An O atom (bonded to 2 In, 1 Ga and 1 Zn; to 2 In and 1 Ga without the defect; 1.76 Å from the defect) at an O vacancy holding one H (charge -1; as H on metal; the missing O was bonded to 2 In, 1 Ga and 1 Zn; nearest metals Zn at 2.0 Å, In at 2.2 Å, In at 2.3 Å, Ga at 2.5 Å and Ga at 3.3 Å) in amorphous In-Ga-Zn-O (In:Ga:Zn = 4:1:1) was studied in LAK on r2SCAN geometries (remark: such values missed their lab check; a learned potential made the glass; it may ionize in a larger cell; metals trap two of the electrons, and in HSE06 such forms are almost never as stable as charge +1), where its ¹⁷O quadrupole coupling constant (C_Q) equals -2.25 MHz.
An O atom (bonded to 2 In and 2 Ga; 2.67 Å from the defect) at an O vacancy holding two H (charge 0; as two H on metals; the missing O was bonded to 3 Ga; nearest metals Ga at 1.6 Å, Ga at 2.1 Å, Ga at 2.4 Å, In at 3.3 Å and Ga at 3.4 Å) in non-crystalline In-Ga oxide of metal composition In:Ga = 1:1 was studied in HSE06 on r2SCAN geometries (remark: such values missed their lab check; a learned potential made the glass; includes a lasting rearrangement of the glass), where its ¹⁷O quadrupole coupling constant (C_Q) equals 2.98 MHz.
An O atom (bonded to 2 In and 1 Zn at 1.85 to 2.04 Å) in amorphous In-Zn oxide (In:Zn = 5:1) (defect-free, quenched sample 4) was studied in HSE06 on r2SCAN geometries (remark: such values missed their lab check; a learned potential made the glass), where its ¹⁷O quadrupole coupling constant (C_Q) equals 5.37 MHz.
Within r²SCAN, an O atom (bonded to 3 In; 3.43 Å from the defect) at interstitial H (charge -1; as a hydroxyl; nearest metals Zn at 2.3 Å, In at 2.5 Å, Zn at 2.5 Å, In at 2.7 Å and In at 3.0 Å) in amorphous In-Ga-Zn-O (In:Ga:Zn = 3:1:1) (remark: such values missed their lab check; a learned potential made the glass; metals trap two of the electrons, and in HSE06 such forms are almost never as stable as charge +1) is found to have a ¹⁷O quadrupole coupling constant (C_Q) of 3.94 MHz and an EFG tensor asymmetry of 0.30.
Within HSE06 on r2SCAN geometries, an O atom (bonded to 1 In and 3 Zn at 1.94 to 2.13 Å) in non-crystalline In-Zn oxide of metal composition In:Zn = 1:2 (melt-quench model no. 3, without defects) (remark: such values missed their lab check; a learned potential made the glass) is found to have a ¹⁷O quadrupole coupling constant (C_Q) of -1.38 MHz.
An O atom (bonded to 3 In at 2.05 to 2.11 Å) in non-crystalline In-Zn oxide of metal composition In:Zn = 2:1 (melt-quench model no. 4, without defects) was studied in HSE06 on r2SCAN geometries (remark: such values missed their lab check; a learned potential made the glass), where its ¹⁷O quadrupole coupling constant (C_Q) equals 3.95 MHz.
An O atom (bonded to 3 In and 1 Zn; 3.31 Å from the defect) at an O vacancy (charge +2; the missing O was bonded to 3 In; nearest metals In at 2.3 Å, In at 2.4 Å, In at 2.5 Å, Zn at 3.2 Å and In at 3.4 Å) in amorphous In-Ga-Zn-O (In:Ga:Zn = 2:1:2) was studied in HSE06 on r2SCAN geometries (remark: such values missed their lab check; a learned potential made the glass; includes a lasting rearrangement of the glass), where its ¹⁷O quadrupole coupling constant (C_Q) equals 2.27 MHz.
An O atom (bonded to 3 Ga at 1.84 to 2.00 Å) (the 2nd highest in coupling of 3 such) in a-Ga₂O₃ (melt-quench model no. 6, without defects) was studied in HSE06 on r2SCAN geometries (remark: such values missed their lab check; a learned potential made the glass), where its ¹⁷O quadrupole coupling constant (C_Q) equals 6.05 MHz.